Simulation summary

Calculations on Tm2In (#194) (compare: mixture) with RPBE (remark: 4f moments left out) yield a highest RPBE on-site magnetic moment of 0.00 μB. With r2SCANh, we obtain for BaGe2Se2S3 (#5) a volume of 27 A^3/atom. With DFT (r2SCAN), we obtain for TiCuAl2 (P4/mmm) a mass density of 4.75 g/cm³, a decomposition energy (negative if stable) of -8 meV per atom, an energy of cohesion of 4.35 eV per atom and a density of states at the Fermi level of 0.43 per eV per atom. Calculations on Ca3NF3 (#221) with r2SCANh yield a magnetization M of 0.0 Bohr magnetons per atom. With r2SCAN+U, we obtain for La2Ga2VO7F (#100) a formation enthalpy of -2.8 eV per atom. Calculations on BiHfTaS6 (#146) with hybrid DFT (HSE06) yield a computed electronic band gap of 2.0 eV. Calculations on CuMnO3 (#161) with DFT (r2SCAN) yield a volume of 9 A^3/atom. Calculations on GeSbAsTe (R3m) with vdW-DF3-opt2 yield a volume of 27 A^3/atom.